* RbPt2S3 (R-3m): HSEsol atomic volume 24 Å^3/atom